{"compound": "hexagonal tantalum nitride", "space_group": "P-62m", "system": "Ca diffusion via vacancies, substitutional on the Ta site, paired with V_Ta", "method": "RPBE on r2SCAN geometries", "remark": "not checked against measurements; may not be converged with the cell's size", "solute–vacancy binding enthalpy at 0 K (positive when the pair is bound) [eV]": -0.42}
{"compound": "amorphous In-Ga-O with In:Ga = 3:1", "system": "O atom (neighbours Ga at 1.89 Å (which has 4 O), Ga at 1.91 Å (3 O), In at 2.38 Å (6 O), In at 2.44 Å (7 O); 3.16 Å from the defect) at an O vacancy with one H 2.6 Å away (charge 0; as H on metal; the missing O was bonded to 2 In and 1 Ga; the metals nearest to the vacant site are Ga at 1.9 Å, In at 2.3 Å, In at 2.3 Å, Ga at 3.0 Å and In at 3.4 Å)", "method": "r²SCAN", "remark": "a learned potential made the glass; this form is never the stable one in HSE06", "s-orbital spin population in the atom's PAW sphere [electrons]": 0.004, "p spin population ρp inside the atom's PAW sphere [electrons]": 0.051}
{"compound": "transformation of CH3C(O)OOH plus SiF3(SbH2) into CH3COOH plus SiF3(OSbH2) under aqueous conditions", "system": "undissociated solutes at 1 mol L⁻¹ in pure water, no explicit solvent molecules", "method": "ωB97M-V/C-PCM//B3LYP-D4", "remark": "checked against only a few measurements", "ΔG of reaction (25 °C) [kJ mol⁻¹]": -428.3}
{"compound": "monoclinic-phase HfO2(010) capacitor with W(110) electrodes and 5.6 excess O atoms per nm²", "system": "Hf atom (bonded to 6 O at 2.02 to 2.34 Å and 1 C at 2.23 Å; bonded to the added C; 3.1 Å into the monoclinic HfO2(010) from the electrode's outer plane) at C on O's site (1.5 Å outside the electrode's outer plane) in a stack", "method": "LAK ΔSCF on r2SCAN geometries", "remark": "atoms' shifts narrowly missed their lab check; one small model of the interface; the oxide's binding energies are probably too high", "Fermi-referenced Hf 4f binding energy of the solid minus the vacuum-referenced value for HfF4 gas [eV]": -8.71}
{"compound": "InGaZnO4 (amorphous)", "system": "O atom (bonded to 1 Ga and 3 Zn; 2.44 Å from the defect) at an O vacancy with one H 3.5 Å away (charge -1; as H on metal; the missing O was bonded to 3 In and 1 Zn; the metals nearest to the vacant site are Zn at 1.5 Å, Zn at 1.7 Å, Zn at 1.8 Å, Zn at 2.4 Å and Zn at 3.2 Å)", "method": "r²SCAN", "remark": "such values missed their lab check; a learned potential made the glass; metals trap two of the electrons, and in HSE06 such forms are almost never as stable as charge +1; includes a lasting rearrangement of the glass", "¹⁷O quadrupole coupling constant (C_Q) [MHz]": 3.30, "η (EFG)": 0.69}
{"compound": "hexagonal tungsten carbide(01-12) surface", "space_group": "P-6m2", "system": "structure type: WC, slab: 16.1 Å, cell: 1×1 (relaxed), plane spacing at cut: 0.41 Å, terminations: C (one side) and W (other side)", "method": "r²SCAN", "remark": "r2SCAN probably overstates the clean faces' magnetism", "work function Φ (on the side cut with C outermost) [eV]": 4.51, "work function Φ (on the side cut with W outermost) [eV]": 4.27}
{"compound": "bare GaN(10-10)", "system": "C atom (bonded to 2 F and C, and to N of the surface; one of 2 alike) of intact adsorbed hexafluorobutadiene, coverage 1.01 per nm²", "method": "HSE06 ΔSCF on r2SCAN+rVV10 geometries", "remark": "its lab check passed, but had no case like this", "C 1s binding energy (referenced to the vacuum level of the adsorbate-free surface, calibrated to one measured line) [eV]": 294.65}
{"compound": "a-Al2O3 functionalized with OH at 7.2 groups/nm²", "system": "C atom (in C12H33N4Zr; bonded to 3 H and C; C-C 1.52 Å; one of 3 alike) of reacted Zr(NEtMe)4 (turned into C12H33N4Zr (with H from the slab, on O)), surface coverage 0.45 nm⁻²", "method": "HSE06 ΔSCF on r2SCAN+rVV10 geometries", "remark": "its lab check passed, but had no case like this; one small patch, and a learned potential made the glass; the surface is metastable, as it has a lower form; other products may be lower", "C 1s binding energy (referenced to the vacuum level of the adsorbate-free surface, calibrated to one measured line) [eV]": 290.27}
{"compound": "amorphous indium gallium zinc oxide with an atomic ratio of In:Ga:Zn = 5:1:6", "system": "O atom (bonded to 4 Zn; 2.99 Å from the defect) at an O vacancy holding one H (charge -1; as H on metal; the missing O was bonded to 1 In and 2 Zn; nearest metals Zn at 1.9 Å, Zn at 2.0 Å, In at 2.4 Å, In at 2.7 Å and Zn at 2.8 Å)", "method": "r²SCAN", "remark": "not checked against measurements; a learned potential made the glass; metals trap two of the electrons, and in HSE06 such forms are almost never as stable as charge +1; without the cell's charged background, about 0.2 eV higher per unit of positive charge; with the core hole its sign may differ", "initial-state O 1s core-level binding energy shift relative to the O average in the defect-free film [eV]": -0.10, "ΔEB(O 1s, initial state) with respect to the same site in the defect-free cell [eV]": -0.17}
{"compound": "6-atom Ni cluster on the Pt(111) surface", "system": "energetically preferred 3D or upright adsorption geometry", "method": "r2SCAN+rVV10", "minimum Ni-Ni interatomic distance in the cluster [Å]": 2.23, "shortest bond length to surface Pt [Å]": 2.44, "Bader net charge on the supported cluster (positive = electron-deficient) [e]": 1.60, "Hirshfeld net spin population N↑ − N↓ of the cluster [μ_B]": 6.8, "metal–support adhesion energy of the whole cluster, with the free cluster held in its adsorbed shape (positive if bound) [eV]": 13.19}
{"compound": "hydroxylated monoclinic HfO2(-111), with 2.3 terminal OH and 2.3 bridging OH per nm²", "system": "band of the bend of OH bonded to two Hf (the higher in wavenumber of 2 such; 2 modes per cell) at the reacting site after the step O-H* + MoOCl4 → O-MoOCl3* + HCl, 1.3 nm² cell", "method": "GGA-PBEsol", "remark": "not checked against measurements; other bonds also changed, which the equation doesn't show; the product may have lower forms", "infrared band strength per cell for out-of-plane polarisation [km/mol]": 8.4}
{"compound": "(111)-oriented germanium in which every top surface atom carries one H atom", "system": "etch step (*Ge)3Ge(OCH3) + H2O(g) → (*Ge)2Ge(OCH3)(OH) + *GeH (H2O breaking the Ge-Ge back bond), cell area 1.25 nm²", "method": "HSE06-D3(BJ)//r2SCAN+rVV10", "remark": "its k-points omit Γ, so the gap may be too wide", "theoretical thin-slab energy gap before the reaction step, taking surface states into account [eV]": 1.82, "E_HOMO − E_vac of the slab before reaction [eV]": -4.85, "vacuum-referenced lowest unoccupied eigenvalue of the slab prior to the step [eV]": -3.03, "theoretical HOMO–LUMO gap of the thin slab at the transition state, including surface states [eV]": 1.79, "theoretical band gap of the thin slab with adsorbed products, including surface states [eV]": 1.81}